Q: What does LAK on r2SCAN geometries give for a Zn atom (bonded to 4 O; 3.58 Å from the defect) at an O vacancy (charge 0; the missing O was bonded to 1 In, 1 Ga and 2 Zn; nearest metals Ga at 1.7 Å, In at 1.9 Å, Zn at 2.4 Å, Zn at 2.9 Å and Zn at 2.9 Å) in amorphous phase of In-Ga-Zn-O with 3:1:2 cation stoichiometry (remark: such values missed their lab check; a learned potential made the glass; includes a lasting rearrangement of the glass)?
A: The ⁶⁷Zn NQCC (C_Q) is 27.1 MHz.

Q: What does HSE06 on r2SCAN geometries give for an O atom (bonded to 2 Ga and 2 Zn; to 2 Ga and 1 Zn without the defect; 2.92 Å from the defect) at an O vacancy (charge +2; the missing O was bonded to 1 Ga and 2 Zn; nearest metals Zn at 2.1 Å, Ga at 2.5 Å, Zn at 2.5 Å, Ga at 2.6 Å and Ga at 3.7 Å) in a-Ga-Zn-O (cation ratio Ga:Zn = 1:2) (remark: such values missed their lab check; a learned potential made the glass)?
A: The oxygen-17 quadrupolar coupling C_Q is -3.98 MHz.

Task: estimate the HSE06-D3(BJ)//r2SCAN+rVV10 result for the reaction O-H* + MoCp2H2 → O-MoH2(C5H5)* + CpH (MoCp2H2 = bis(cyclopentadienyl)dihydridomolybdenum) on β-Si3N4(0001) surface terminated with 6.0 OH nm⁻² and 6.0 NH nm⁻² (cell footprint 1.50 nm²) (remark: r2SCAN+rVV10 missed its lab check on barriers; the slab has a lower form).
Answer: activation energy from the adsorbed state 1.76 eV and TS energy relative to separated reactants 0.83 eV

Task: estimate the HISS result for a Si dangling bond (backed by three Si, a centre of the Pb family) near the interface of HfO2-on-SiO2 double layer on Si(110) (0.8 Å deep in Si, interface 1, top SiO2/Si(110) interface) (remark: one site in one model; the same calculation in HSE06 failed its lab check).
Answer: effective correlation energy U_eff at charge state 0 0.99 eV